{"compound": "methylated amorphous SiO2 (a model of SiOCH), with 2.8 Si-CH3 and 1.4 OH per nm²", "system": "hydridodimethylaluminium adsorbed on a full inhibitor layer of (dimethylamino)trimethylsilane (bound by SiMe3(NMe2) + H* → SiC3H9* + C2H7N; 0.7 per nm²), 1.45 nm² cell, gas at 10 Pa", "method": "transition-state theory on HSE06-D3(BJ)//r2SCAN+rVV10", "remark": "not checked against measurements; one patch of a glass that a learned potential made; the slab may have a lower form; with estimated vibrations", "log10 of the fractional coverage of physisorbed or chemisorbed intact molecules in equilibrium with the gas at 250 °C, not counting reactions": -6.4}